First-principles data

MgZnHf2O6 (space group R3) by SevenNet-0+D3(BJ) (machine-learned potential) => mean atomic volume 11.5 Å^3/atom
NbSiC2 (space group P3m1) by SevenNet-l3i5 (machine-learned potential) => mean atomic volume 12.4 Å^3/atom